DFT results

Formula	System	Method	Remark	Result
polar orthorhombic (Pca21) ZrO2 with Sn on 3.12% of the cation sites	stress-free, one quasi-random Zr31SnO64 cell, uniform polarization reversal through the tetragonal structure	HSE06 on r²SCAN+rVV10 geometries	not checked against measurements	activation barrier for ferroelectric switching 39.4 meV per formula unit
polar orthorhombic ZrO2 (space group Pca2_1) with 3.12% of the cations replaced by Al and 3.12% by Ta	stress-free, one quasi-random Zr30AlTaO64 cell, uniform polarization reversal with the polar and spacer layers swapping roles	HSE06 on r²SCAN+rVV10 geometries	not checked against measurements; the band's highest image may be no saddle; may be too low, as this method's own top may lie elsewhere; another path to the same state is lower	activation barrier for ferroelectric switching 26.9 meV per formula unit
Ti-doped polar orthorhombic HfO2 (Pca2₁) with Ti on 6.25% of cation sites	(001) film at -3% biaxial strain, one quasi-random Hf30Ti2O64 cell, uniform polarization reversal through the tetragonal structure	DFT (r2SCAN)	not checked against measurements; the tetragonal structure is no minimum here, so the path may pass by others	activation barrier for ferroelectric switching 98.1 meV per formula unit; relative energy of the reversed state (initial state = 0, dopants not redistributed) 2.1 meV per formula unit; half of the polarisation reversal 2P_s along the c-axis 63.3 μC cm⁻²
polar o-Hf0.5Zr0.5O2 with 6.25% of the cations replaced by Al and 1.56% of the O sites left vacant as compensation	(111) film at 0% biaxial strain, one quasi-random Hf15Zr15Al2O63 cell, uniform polarization reversal with oxygen crossing the cation planes, through Pbcm	DFT (LDA)	not checked against measurements	activation barrier for ferroelectric switching 139.6 meV per formula unit; relative energy of the reversed state (initial state = 0, dopants not redistributed) 11.6 meV per formula unit; half of the polarisation reversal 2P_s along the c-axis 71.1 μC cm⁻²
GaN (wurtzite), Sc content 33.3% of cation sites	(0001) film at -2% biaxial strain, one quasi-random Ga32Sc16N48 cell, lowest unconstrained path found for polarization reversal in 48 formula units	HSE06 on r²SCAN+rVV10 geometries	not checked against measurements	activation barrier for ferroelectric switching 84.1 meV per formula unit
polar o-Hf0.5Zr0.5O2 with 6.25% of the cations replaced by Sc and 1.56% of the O sites left vacant as compensation	(001) film at -1% biaxial strain, one quasi-random Hf15Zr15Sc2O63 cell, uniform polarization reversal through the tetragonal structure	DFT-PBEsol	not checked against measurements	activation barrier for ferroelectric switching 45.6 meV per formula unit; relative energy of the reversed state (initial state = 0, dopants not redistributed) 5.9 meV per formula unit; half of the polarisation reversal 2P_s along the c-axis 53.5 μC cm⁻²
polar o-Hf0.5Zr0.5O2 with 6.25% of the cations replaced by Y and 1.56% of the O sites left vacant as compensation	(111) film at +1% biaxial strain, one quasi-random Hf15Zr15Y2O63 cell, uniform polarization reversal through the tetragonal structure	HSE06 on r²SCAN+rVV10 geometries	not checked against measurements	activation barrier for ferroelectric switching 43.4 meV per formula unit
Zr-doped polar orthorhombic (Pca2_1) HfO2 with Zr on 50% of cation sites, the dopants filling adjacent cation planes normal to the polar phase's c axis in turn	stress-free, Hf16Zr16O64 cell, uniform polarization reversal with the polar and spacer layers swapping roles	DFT (LDA)	not checked against measurements; another path to the same state is lower	activation barrier for ferroelectric switching 143.6 meV per formula unit